Formula	Symmetry	Case	Theory	Remark	Highest-frequency Γ mode without LO–TO splitting [1/cm]
ordered Cd0.25Hg0.75Se	No. 160	at 0.5 GPa	GAM	without LO-TO splitting	162